## H interstitial near the Si(111) interface with Si₃N₄, depth of 3.3 Å in amorphous Si₃N₄ from interface 1, 1 N neighbor(s) in charge state +1, 1 Si neighbor(s) in charge state -1
HSE06 results
remark: one site in one model; shallow levels aren't counted
stable charge across the gap of Si: 1 e

## wurtzite gallium nitride, molybdenum-on-gallium substitution, charge state +1, 2 unpaired electrons, free-carrier scattering neglected, defect concentration 1 × 10²⁰ cm⁻³, directionally averaged
PBEsol (partly with r²SCAN force constants) + T-matrix and Boltzmann transport results
remark: the same calculation in r2SCAN missed its lab check on dopants that give free carriers; the defect's scattering is probably a little low; leaves out scattering by the defect's spin or reorientation; from a small supercell, whose images affect the defect strongly
lattice thermal conductivity at 300 K (free paths limited by boundaries to 20 nm): 16.8 W/(m K)
lattice thermal conductivity at 300 K (free paths limited by boundaries to 100 nm): 38.3 W/(m K)
lattice thermal conductivity at 300 K (free paths limited by boundaries to 1000 nm): 74.9 W/(m K)

## polar orthorhombic (Pca21) Hf0.5Zr0.5O2, (101) film at +1% biaxial strain, one quasi-random Hf16Zr16O64 cell, single domain, axis 1 the long one and 3 along the polarization as counted from fluorite
LDA results
remark: not checked against measurements
piezoelectric constant d33,f of a clamped film (along its normal): -2.61 pm/V

## reaction Mo(CH3NCH2)* → Mo* + CH3NCH2* on Si-terminated hexagonal MoSi2(10-11)
harmonic transition-state theory on RPBE//rev-vdW-DF2 results
remark: the surface itself rearranges
log10 of the forward rate constant in s⁻¹ (200 °C): -0.9
log10 of the forward rate constant in s⁻¹ (300 °C): 1.4
log10 of the forward rate constant in s⁻¹ (400 °C): 3.0
log10 of the backward rate constant in s⁻¹ (300 °C, per site at unit coverages): 6.4

## oxygen interstitial (O_i) in a-In-Ga-Zn-O with In:Ga:Zn = 3:1:1, at a site where it rests at charge 0 as a peroxide ion, with O bonded to Ga at 1.89 Å, In at 2.23 Å, and O bonded to Zn at 2.03 Å, In at 2.24 Å, Fermi level at the conduction band minimum, against ½O2
r2SCAN results
remark: a learned potential made the glass; not checked against measurements, and a related check on crystals missed; a single hole may be bound too weakly; one site in one model
formation energy (charge -1): 0.50 eV

## tetragonal hafnium silicate in #141, vacant hafnium site, charge -3, spin 1/2, about Cs symmetry, nucleus: Si with 4 O at 1.60 to 1.69 Å, 1.69 Å from the atom with the most spin
HSE06 results
remark: this charge is never the stable one; the isotropic part lacks core polarization
principal ²⁹Si hyperfine value (smallest in size): 31.0 MHz
principal ²⁹Si hyperfine value (middle in size): 33.6 MHz
principal ²⁹Si hyperfine value (largest in size): 34.3 MHz

## InCl₃ on fluorinated α-Al₂O₃(0001), bridging F density 15.3 × 10¹⁴ cm⁻², molecular adsorbate, areal density 0.73 nm⁻²
ωB97M-V//r²SCAN+rVV10 results
remark: not checked against measurements; counts from the monomer, though the vapour can be largely dimers
adsorption energy (negative if bound): -0.51 eV

## V_Ga + 3H complex near the amorphous HfO₂/amorphous InGa₃Zn₂O₈ interface, 3.0 angstroms inside the InGa₃Zn₂O₈ (amorphous) from interface 1
HSE06 results
remark: one site in one model; the defect moves or rebonds away from this site; includes a wider rearrangement of the stack; an unsure charge correction; not checked against measurements
binding energy (positive if bound) relative to 3 free H atoms (charge +2 before and after): 13.00 eV

## isolated system of one neutral yttrium atom and one neutral rhenium atom, lowest potential curve found, separated-atom asymptote set to zero
scalar-relativistic CCSD(T) results
remark: not checked against measurements; lacks spin-orbit coupling, which matters here
interaction energy (1.8 Å apart): 2.317 eV
interaction energy (2.2 Å apart): -0.963 eV

## SrTiO₃ in its perovskite form, (111) film clamped to the lattice of SrIrO3, space group Cc, pseudocubic axes a ≤ b ≤ c, single domain at 0 K and fixed strain
LDA results
remark: the same calculation in r2SCAN+rVV10 missed its lab check; functionals disagree on how polar it is; seems to include a switch that may be irreversible; the cell is polar, so this may be a frozen ferroelectric's response; omits the quantum motion that keeps real SrTiO3 non-polar
permittivity between fields of ±1 MV/cm (normal to the film): 298
polarization induced by 1 MV/cm (normal to the film, in the stiffer sense): 21.12 μC/cm²
energy density stored at 1 MV/cm (normal to the film, in the stiffer sense): 5.41 J/cm³

## a free-standing (10-10) film of 6 cation layers cut from wurtzite (P63mc) ZnO, 2×1 cell, with 2 × (O replaced by 2 F) on each face per 34 Å² cell
one-shot HSE06 on r²SCAN+rVV10 orbitals and geometries results
remark: not checked against measurements
surface energy (mean of both faces, relative to the crystal and free HF and H2O at 0 K): -0.32 J/m²
energy relative to the bulk wurtzite (P63mc) phase and free HF and H2O at 0 K: -56.1 meV per cation
energy change from the bare film (per O replaced by 2 F, taking up HF and giving off H2O, negative if favorable): -1.394 eV
change in ionisation energy from the bare film (from the bulk band edge, mean of both faces): 1.69 eV

## gas-phase dissociative ionization e⁻ + ReO(NMe2) → ReO + NMe2⁺ + 2 e⁻
CCSD(T)//ωB97X-D3(BJ) results
remark: not checked against measurements; some of this molecule's thresholds have a large triples correction; a ground state's spin is unsure; lacks the spin-orbit correction; the ion is taken intact, though it has a lower isomer
thermochemical threshold energy at 0 K: 12.84 eV

## one Ni atom on free-standing monolayer 1T-HfS2 with two S vacancies, one in each face and as close as they can be, where it lands
r²SCAN+rVV10 results
remark: the spin state depends on the k-mesh
Hirshfeld moment of Ni: 0.03 μB
net spin moment: 2 μB

## cubic BAs in F-43m, Si on As's site, charge -1, no free-carrier scattering, 1e20 defects/cm³
r²SCAN + T-matrix and Boltzmann transport results
remark: this method missed its lab check on dopants that give free carriers
mean phonon-defect scattering rate (1.5 THz): 0.082 ns⁻¹
mean phonon-defect scattering rate (2 THz): 0.25 ns⁻¹
mean phonon-defect scattering rate (3 THz): 1.3 ns⁻¹
mean phonon-defect scattering rate (4 THz): 4.9 ns⁻¹
mean phonon-defect scattering rate (6 THz): 36 ns⁻¹
mean phonon-defect scattering rate (8 THz): 53 ns⁻¹

## splitting of a free RhOBr molecule into neutral RhBr and O fragments
PBE0-D3(BJ)//ωB97X-D3(BJ) results
remark: not checked against measurements
bond dissociation energy at 0 K: 3.69 eV

## a-SiO₂ slab with 4.1 surface OH per nm², MoCl5 adsorbed on a full inhibitor layer of (dimethylamino)trimethylsilane (bound by SiMe3(NMe2) + H* → SiC3H9* + C2H7N; 2.8 per nm²), 1.45 nm² supercell
transition-state theory on HSE06-D3(BJ)//r²SCAN+rVV10 results
remark: not checked against measurements; one patch of a glass that a learned potential made; the slab has a lower form; with estimated vibrations
log10 of the rate constant of molecular desorption in s⁻¹ (250 °C): 10.9
log10 of the rate constant of molecular desorption in s⁻¹ (400 °C): 12.2
log10 of the rate constant of molecular desorption in s⁻¹ (550 °C): 12.9